Relaxed structures from a DFT study of the Ga vacancy at the perfect basal screw dislocation in GaN (P63mc)

They can include metastable forms and reference structures, such as a clean host or a free molecule. Learned potentials proposed many of the starting structures, and made any amorphous part.

The defect in the dipole's cell (Ga287N288, net moment 1 μB), relaxed in r2SCAN:
575
Lattice="16.6421 -15.5336 1.5917 16.5744 15.5336 -1.592 0 0 12.7345" pbc="T T T"
N 23.264 7.468 -0.73
Ga 10.372 8.058 -0.605
Ga 21.427 8.108 -0.559
N 21.407 4.921 -0.485
N 12.212 7.431 -0.464
N 21.435 10.059 -0.511
Ga 12.216 5.484 -0.424
Ga 17.729 5.519 -0.377
N 17.738 7.467 -0.434
Ga 15.898 8.091 -0.405
N 15.908 10.04 -0.382
Ga 12.23 10.646 -0.446
Ga 17.743 10.687 -0.395
N 15.895 4.866 -0.344
N 17.745 12.637 -0.303
Ga 15.91 13.268 -0.253
N 12.197 2.255 -0.211
N 17.71 2.285 -0.226
Ga 15.878 2.917 -0.2
Ga 17.721 0.339 0.024
N 15.906 -0.32 0.088
Ga 26.044 0.262 0.137
Ga 12.235 0.311 0.151
N 3.856 2.283 0.222
Ga 15.934 -2.269 0.262
Ga 29.746 2.92 0.262
N 12.247 -2.921 0.365
Ga 21.497 -2.251 0.364
N 10.426 -0.325 0.358
Ga 10.415 -2.269 0.514
N 25.992 2.227 0.467
N 10.404 -5.496 0.639
Ga 7.6 2.903 0.565
N 7.603 4.852 0.619
Ga 26.033 5.499 0.63
Ga 23.323 -4.829 0.686
N 23.329 -2.86 0.694
Ga 24.18 2.896 0.835
Ga 24.198 8.102 0.843
Ga 6.701 -4.839 0.915
N 24.196 4.851 0.875
N 27.035 -5.53 0.99
N 6.69 -2.884 0.954
Ga 9.436 5.476 0.968
N 9.427 7.427 0.968
N 20.495 7.487 1.049
Ga 20.481 5.546 1.11
Ga 13.138 8.07 1.135
N 13.152 10.017 1.149
Ga 20.506 10.691 1.1
Ga 4.854 -2.263 1.176
Ga 27.075 -2.302 1.185
N 9.385 2.244 1.231
N 20.451 2.309 1.237
N 13.142 4.849 1.187
N 18.65 4.889 1.219
Ga 14.975 5.499 1.238
N 14.979 7.448 1.186
Ga 18.656 8.109 1.152
N 18.665 10.057 1.187
Ga 14.984 10.671 1.213
N 28.898 -2.944 1.276
Ga 6.639 0.356 1.324
Ga 18.618 2.942 1.34
N 14.992 12.621 1.322
Ga 18.661 13.276 1.298
N 4.832 -0.312 1.405
N 14.959 2.267 1.41
Ga 13.127 2.903 1.37
N 27.157 -0.378 1.533
N 32.559 -0.316 1.531
Ga 1.162 0.337 1.52
Ga 20.464 0.376 1.535
N 18.671 -0.307 1.627
Ga 28.919 0.319 1.553
Ga 14.986 0.319 1.662
N 15.008 -13.255 1.772
Ga 18.675 -12.603 1.774
N 13.167 -0.327 1.758
N 28.813 2.269 1.846
N 18.691 -10.653 1.925
Ga 15.009 -10.026 1.941
N 15.012 -2.911 1.873
Ga 13.173 -2.276 1.929
Ga 18.703 -2.26 1.857
Ga 9.442 0.316 1.942
Ga 4.787 2.933 1.854
N 13.173 -10.667 2.013
Ga 20.529 -10.011 2.008
N 15.008 -8.077 1.995
Ga 18.696 -7.429 2.007
N 18.707 -5.478 1.981
Ga 15.012 -4.86 1.976
N 20.55 -2.878 1.967
N 6.583 2.247 2.034
Ga 26.967 2.894 2.031
N 20.535 -8.062 2.097
Ga 13.165 -7.449 2.062
N 13.174 -5.5 2.062
Ga 20.547 -4.837 2.055
N 9.464 -2.901 2.149
N 9.459 -8.083 2.228
Ga 9.474 -4.85 2.242
N 24.553 -0.398 2.205
N 26.976 4.846 2.187
Ga 6.656 5.49 2.201
Ga 24.235 -7.45 2.318
N 24.251 -5.493 2.301
Ga 24.314 -2.278 2.343
N 23.266 7.459 2.449
N 7.634 -5.479 2.485
Ga 7.641 -2.25 2.535
N 23.177 2.335 2.502
Ga 23.265 5.505 2.484
Ga 26.102 -4.899 2.569
N 10.381 4.841 2.598
Ga 10.372 8.045 2.574
Ga 21.431 8.11 2.627
N 26.118 -2.97 2.711
N 21.41 4.916 2.698
N 12.214 7.427 2.718
N 17.735 7.468 2.75
N 21.438 10.06 2.673
Ga 12.222 10.642 2.734
N 3.922 -2.891 2.769
N 7.687 -0.308 2.756
Ga 23.089 0.463 2.796
Ga 10.37 2.898 2.821
Ga 21.359 2.986 2.792
N 15.896 4.864 2.839
Ga 12.217 5.48 2.759
Ga 17.727 5.52 2.81
Ga 15.896 8.092 2.778
N 15.905 10.041 2.802
Ga 17.74 10.689 2.79
Ga 29.801 -2.28 2.898
N 17.735 12.64 2.882
Ga 15.899 13.27 2.931
N 12.198 2.256 2.973
N 17.712 2.281 2.958
Ga 15.878 2.915 2.985
N 2.074 -0.308 3.091
N 29.825 -0.333 3.132
Ga 3.898 0.348 3.052
Ga 26.101 0.272 3.107
Ga 31.633 0.328 3.143
N 21.414 -0.291 3.199
Ga 17.738 0.334 3.202
N 17.76 -13.25 3.349
N 15.92 -0.319 3.264
Ga 12.237 0.311 3.336
Ga 15.929 -12.61 3.374
Ga 15.935 -2.269 3.446
N 3.855 2.283 3.409
Ga 29.743 2.915 3.439
N 15.934 -10.661 3.521
Ga 17.771 -10.017 3.525
N 17.779 -2.897 3.463
N 10.428 -0.324 3.543
N 21.454 -10.65 3.603
Ga 12.239 -10.036 3.624
N 17.774 -8.067 3.594
Ga 15.931 -7.439 3.585
N 15.94 -5.489 3.572
Ga 17.779 -4.848 3.563
N 12.248 -2.919 3.55
Ga 21.491 -2.257 3.561
N 26.004 2.226 3.619
N 12.235 -8.085 3.662
Ga 21.463 -7.432 3.705
N 21.474 -5.478 3.671
Ga 12.247 -4.866 3.659
Ga 10.416 -2.268 3.699
Ga 7.6 2.903 3.749
Ga 10.396 -7.444 3.803
N 10.405 -5.493 3.821
N 7.603 4.851 3.804
Ga 26.042 5.498 3.806
N 23.298 -8.09 3.886
Ga 23.314 -4.847 3.873
N 23.312 -2.889 3.895
Ga 24.202 2.915 4.039
Ga 24.201 8.101 4.023
Ga 6.702 -4.835 4.1
N 6.69 -2.882 4.138
N 24.204 4.862 4.055
N 27.034 -5.548 4.163
Ga 9.436 5.475 4.153
N 9.427 7.426 4.153
N 20.494 7.487 4.231
Ga 27.045 -2.313 4.341
Ga 20.482 5.546 4.297
Ga 13.139 8.065 4.317
Ga 18.655 8.109 4.336
N 13.151 10.013 4.326
Ga 20.505 10.691 4.284
Ga 4.855 -2.262 4.36
N 9.385 2.244 4.414
N 20.452 2.304 4.424
N 13.143 4.848 4.371
N 18.65 4.887 4.401
Ga 14.977 5.496 4.423
N 14.979 7.446 4.369
N 18.664 10.057 4.369
Ga 14.98 10.672 4.396
N 28.876 -2.943 4.457
Ga 6.64 0.356 4.509
Ga 18.62 2.939 4.529
N 14.976 12.626 4.505
Ga 18.659 13.275 4.48
N 27.093 -0.372 4.632
N 4.835 -0.312 4.59
N 14.963 2.266 4.595
Ga 13.13 2.902 4.555
N 32.52 -0.315 4.733
Ga 1.138 0.335 4.713
Ga 28.872 0.313 4.724
N 18.661 -0.311 4.81
Ga 15 0.318 4.846
Ga 20.449 0.37 4.755
N 13.176 -0.326 4.94
N 15.005 -13.257 4.953
Ga 18.674 -12.604 4.965
Ga 18.702 -2.261 5.048
N 28.807 2.259 5.019
Ga 4.787 2.933 5.04
N 18.691 -10.654 5.113
Ga 15.008 -10.029 5.126
N 15.015 -2.91 5.058
Ga 13.175 -2.275 5.114
Ga 9.442 0.316 5.126
N 13.171 -10.672 5.195
Ga 20.529 -10.012 5.195
N 15.008 -8.079 5.179
Ga 13.165 -7.451 5.246
Ga 18.695 -7.429 5.194
N 13.175 -5.501 5.246
N 18.707 -5.478 5.169
Ga 15.013 -4.859 5.162
Ga 20.547 -4.838 5.245
N 20.55 -2.881 5.159
N 6.583 2.247 5.219
Ga 26.972 2.902 5.196
N 20.535 -8.062 5.285
N 9.464 -2.901 5.332
N 9.463 -8.083 5.409
Ga 9.475 -4.85 5.425
N 26.979 4.848 5.364
Ga 6.656 5.488 5.388
Ga 24.229 -7.462 5.504
N 24.236 -5.508 5.49
Ga 24.28 -2.288 5.527
N 24.423 -0.411 5.534
N 23.265 7.469 5.627
N 7.636 -5.48 5.666
Ga 26.087 -4.94 5.734
Ga 7.642 -2.25 5.72
N 23.177 2.362 5.677
Ga 23.268 5.517 5.665
N 10.382 4.842 5.783
Ga 10.372 8.045 5.76
Ga 21.429 8.108 5.812
N 26.085 -3.014 5.85
N 7.688 -0.308 5.94
N 21.411 4.924 5.879
Ga 12.217 5.481 5.943
N 12.215 7.429 5.903
N 17.736 7.465 5.933
N 21.436 10.059 5.856
Ga 12.233 10.619 5.921
N 3.921 -2.891 5.951
Ga 10.37 2.898 6.004
Ga 21.357 2.994 5.983
N 15.898 4.863 6.023
Ga 17.731 5.515 5.996
Ga 15.897 8.09 5.961
N 15.903 10.041 5.982
Ga 17.74 10.687 5.973
Ga 29.781 -2.285 6.076
Ga 26.029 0.317 6.133
Ga 23.024 0.527 6.127
N 17.718 2.28 6.146
N 17.734 12.638 6.063
Ga 15.898 13.266 6.112
Ga 3.897 0.347 6.233
N 12.197 2.255 6.155
Ga 15.886 2.912 6.171
N 2.073 -0.31 6.269
Ga 31.565 0.318 6.345
N 21.375 -0.3 6.397
N 29.705 -0.336 6.353
Ga 17.762 0.333 6.406
N 17.748 -13.252 6.537
N 15.931 -0.317 6.451
Ga 12.237 0.311 6.517
Ga 15.913 -12.619 6.564
Ga 15.938 -2.266 6.632
N 3.853 2.282 6.592
Ga 29.708 2.891 6.633
N 15.927 -10.669 6.709
Ga 17.765 -10.02 6.711
N 12.248 -2.92 6.733
N 17.779 -2.895 6.651
N 10.428 -0.325 6.725
N 21.455 -10.651 6.788
Ga 12.24 -10.043 6.808
N 12.237 -8.091 6.845
N 17.771 -8.07 6.779
Ga 15.929 -7.442 6.771
N 15.94 -5.492 6.757
Ga 12.247 -4.867 6.842
Ga 17.78 -4.845 6.751
Ga 21.487 -2.247 6.761
N 26.009 2.206 6.771
Ga 21.466 -7.43 6.891
N 21.483 -5.475 6.859
Ga 10.416 -2.268 6.882
Ga 7.602 2.903 6.934
Ga 10.398 -7.446 6.987
N 10.406 -5.495 7.004
N 7.605 4.851 6.989
Ga 26.048 5.497 6.99
N 23.299 -8.093 7.076
Ga 23.322 -4.845 7.072
N 23.332 -2.869 7.114
Ga 24.187 2.937 7.239
N 24.218 4.898 7.22
Ga 24.202 8.094 7.208
Ga 6.702 -4.839 7.284
N 6.69 -2.884 7.321
Ga 9.438 5.476 7.339
N 9.432 7.428 7.341
N 27.032 -5.542 7.351
N 20.496 7.482 7.415
Ga 27.032 -2.488 7.465
Ga 4.855 -2.263 7.543
Ga 20.488 5.534 7.491
Ga 13.139 8.064 7.506
Ga 18.658 8.106 7.519
N 13.151 10.013 7.518
Ga 20.505 10.69 7.467
N 28.883 -2.957 7.637
N 9.386 2.244 7.598
N 20.463 2.286 7.603
N 13.142 4.848 7.554
N 18.653 4.88 7.586
Ga 14.976 5.496 7.605
N 14.98 7.446 7.552
N 18.665 10.055 7.552
Ga 14.983 10.668 7.582
Ga 6.64 0.355 7.691
Ga 13.128 2.902 7.737
Ga 18.645 2.925 7.717
N 14.983 12.619 7.686
Ga 18.661 13.275 7.661
N 26.764 -0.553 7.776
N 4.835 -0.313 7.771
N 14.959 2.266 7.776
N 32.524 -0.319 7.893
Ga 1.138 0.334 7.884
N 18.693 -0.3 8.009
Ga 14.992 0.318 8.024
Ga 20.561 0.35 8.043
Ga 28.753 0.29 7.985
N 14.975 -13.267 8.142
Ga 18.671 -12.605 8.147
N 13.171 -0.327 8.121
N 15.012 -2.912 8.24
Ga 18.714 -2.246 8.232
N 28.752 2.227 8.223
Ga 4.788 2.934 8.222
N 18.691 -10.654 8.296
Ga 14.996 -10.038 8.312
Ga 15.011 -4.861 8.344
N 20.549 -2.888 8.339
Ga 13.174 -2.275 8.296
Ga 9.442 0.315 8.309
N 13.157 -10.693 8.386
Ga 20.529 -10.01 8.379
N 15.002 -8.086 8.363
Ga 13.161 -7.455 8.431
Ga 18.696 -7.43 8.377
N 13.172 -5.504 8.43
N 18.709 -5.482 8.351
Ga 20.549 -4.831 8.431
N 6.584 2.246 8.402
Ga 26.908 2.835 8.408
N 20.536 -8.06 8.47
N 9.464 -2.902 8.515
N 25.581 -0.516 8.532
N 9.47 -8.082 8.592
Ga 9.474 -4.852 8.608
N 26.958 4.808 8.557
Ga 6.658 5.491 8.572
Ga 24.235 -7.459 8.691
N 24.257 -5.504 8.676
Ga 24.4 -2.301 8.684
N 23.254 2.355 8.791
Ga 23.262 5.502 8.843
N 23.266 7.465 8.812
N 7.636 -5.483 8.85
Ga 7.642 -2.252 8.903
Ga 26.113 -4.95 8.961
N 10.382 4.841 8.968
Ga 10.377 8.043 8.957
Ga 21.432 8.107 8.993
N 21.436 10.059 9.039
N 26.168 -3.03 9.097
N 3.921 -2.892 9.133
N 7.688 -0.309 9.123
Ga 21.463 2.91 9.125
N 21.416 4.895 9.062
Ga 12.218 5.479 9.128
N 12.218 7.425 9.089
N 17.737 7.465 9.115
Ga 15.898 8.089 9.145
Ga 12.229 10.641 9.112
Ga 10.37 2.898 9.189
N 15.895 4.864 9.206
Ga 17.729 5.515 9.173
N 15.907 10.039 9.167
Ga 17.742 10.686 9.156
N 17.74 12.637 9.245
Ga 29.789 -2.294 9.269
N 12.197 2.255 9.339
N 17.707 2.278 9.324
Ga 15.905 13.268 9.294
N 2.075 -0.309 9.443
Ga 3.898 0.347 9.412
Ga 15.88 2.914 9.35
N 29.761 -0.344 9.49
Ga 31.593 0.321 9.5
N 15.91 -0.321 9.63
N 21.441 -0.302 9.641
Ga 17.732 0.329 9.562
N 17.744 -13.253 9.716
Ga 15.909 -12.618 9.742
Ga 12.237 0.311 9.7
N 17.777 -2.9 9.829
Ga 15.937 -2.27 9.813
N 3.854 2.282 9.773
Ga 29.711 2.906 9.815
N 15.926 -10.67 9.889
Ga 17.764 -10.02 9.892
N 15.938 -5.493 9.939
Ga 17.778 -4.848 9.929
N 12.248 -2.92 9.916
Ga 21.505 -2.181 9.92
N 10.427 -0.326 9.908
N 21.457 -10.65 9.97
Ga 12.217 -10.055 9.993
N 12.23 -8.099 10.029
N 17.769 -8.071 9.962
Ga 15.927 -7.443 9.952
N 21.494 -5.467 10.04
Ga 12.245 -4.866 10.025
Ga 21.472 -7.423 10.074
Ga 10.415 -2.269 10.065
N 25.97 2.306 10.078
Ga 7.602 2.902 10.117
Ga 10.395 -7.445 10.172
N 10.405 -5.493 10.189
Ga 23.33 -4.814 10.235
N 23.365 -2.828 10.233
Ga 25.719 0.412 10.192
N 7.605 4.851 10.172
Ga 26.035 5.49 10.178
N 23.302 -8.089 10.26
Ga 24.13 2.953 10.33
N 24.195 4.904 10.433
Ga 24.199 8.091 10.39
Ga 6.703 -4.841 10.467
N 6.69 -2.885 10.505
Ga 9.436 5.476 10.523
N 9.427 7.426 10.527
N 27.043 -5.552 10.56
Ga 20.489 5.529 10.646
N 20.497 7.48 10.597
Ga 4.855 -2.264 10.725
Ga 27.088 -2.276 10.745
N 13.142 4.848 10.74
N 14.981 7.446 10.737
Ga 13.141 8.069 10.689
Ga 18.659 8.104 10.701
N 13.157 10.014 10.702
N 18.666 10.054 10.736
Ga 20.505 10.69 10.65
N 28.899 -2.949 10.838
N 9.386 2.243 10.782
N 20.447 2.304 10.777
N 18.649 4.889 10.768
Ga 14.976 5.497 10.788
Ga 14.987 10.671 10.766
Ga 18.662 13.275 10.845
Ga 6.64 0.355 10.873
Ga 13.127 2.902 10.921
Ga 18.627 2.94 10.882
N 15 12.619 10.873
N 4.835 -0.313 10.953
N 14.96 2.266 10.96
N 32.539 -0.315 11.063
Ga 1.149 0.336 11.062
Ga 28.889 0.329 11.141
Ga 20.408 0.352 11.056
N 27.154 -0.368 11.164
N 18.617 -0.315 11.195
Ga 14.99 0.318 11.209
N 14.977 -13.264 11.319
Ga 18.673 -12.604 11.326
N 13.169 -0.327 11.307
N 15.012 -2.912 11.423
Ga 18.71 -2.262 11.408
N 28.802 2.278 11.413
Ga 4.789 2.935 11.403
N 18.692 -10.653 11.477
Ga 14.998 -10.032 11.49
N 15.003 -8.082 11.545
N 18.709 -5.48 11.532
Ga 15.011 -4.861 11.526
N 20.557 -2.889 11.516
Ga 13.173 -2.275 11.48
Ga 9.441 0.315 11.493
N 13.159 -10.68 11.561
Ga 20.53 -10.009 11.559
N 20.536 -8.059 11.649
Ga 13.161 -7.453 11.61
Ga 18.696 -7.429 11.558
N 13.172 -5.503 11.612
Ga 20.551 -4.833 11.606
N 6.583 2.246 11.584
Ga 26.962 2.918 11.623
N 9.463 -2.902 11.699
N 24.578 -0.335 11.663
N 9.466 -8.086 11.775
N 24.256 -5.482 11.849
Ga 9.472 -4.853 11.793
N 26.975 4.861 11.752
Ga 6.658 5.495 11.752
Ga 24.238 -7.442 11.87
Ga 24.332 -2.268 11.876
N 7.635 -5.485 12.035
Ga 22.975 0.486 11.998
N 23.165 2.36 12.016
Ga 23.261 5.516 12.038
Ga 26.106 -4.886 12.127
Ga 7.641 -2.252 12.086
N 10.382 4.84 12.15
N 3.923 -2.891 12.317
N 26.126 -2.95 12.273
N 7.686 -0.309 12.306
Ga 21.344 2.991 12.323
Ga 10.37 2.897 12.372
Ga 29.812 -2.275 12.453
N 2.077 -0.308 12.628
Ga 3.901 0.348 12.596
N 21.427 -0.295 12.735
N 29.846 -0.329 12.681
Ga 31.646 0.33 12.692
N 17.75 -13.251 12.896
Ga 15.916 -12.613 12.919
N 17.777 -2.899 13.013
N 15.928 -10.664 13.068
Ga 17.766 -10.018 13.073
N 17.771 -8.068 13.144
Ga 15.929 -7.44 13.134
N 15.939 -5.491 13.121
Ga 17.778 -4.848 13.111
N 21.457 -10.649 13.152
Ga 12.237 -10.035 13.178
N 12.235 -8.085 13.213
N 21.485 -5.473 13.223
Ga 12.245 -4.868 13.209
Ga 21.468 -7.427 13.256
N 23.302 -8.085 13.437
Ga 10.394 -7.448 13.354
